First-principles data

Q: What does r²SCAN give for scheelite calcium wolframate?
A: The conduction-band density of states effective mass is 3.74 m₀, the electron effective mass in the lightest direction is 3.10 m₀, the electron effective mass in the heaviest direction is 6.26 m₀, the splitting between the lowest and next conduction bands at the conduction band minimum is 0.46 eV, the valence-band DOS effective mass is 6.41 m₀ and the lowest hole effective mass in any crystal direction is 2.26 m₀.